Computed values

| Formula | Case | Functional | Remark | Hf 4f7/2 binding energy (referenced to the vacuum level of the adsorbate-free surface, calibrated to one measured line) [eV] |
|---|---|---|---|---|
| bare monoclinic HfO2(001) | surface Hf atom (bonded to 6 O; 0.9 Å below the adsorbate-free surface's top heavy atom) beside intact adsorbed trisilylamine, coverage 0.95 per nm² | PBEsol ΔSCF on r2SCAN+rVV10 geometries | its lab check passed, but had no case like this; the surface is metastable, as it has a lower form; its calibration, in a metal, may not carry over; at best metastable, as a reacted form is lower; a bond of the surface opens; less sure for a transition metal in a compound | 21.86 |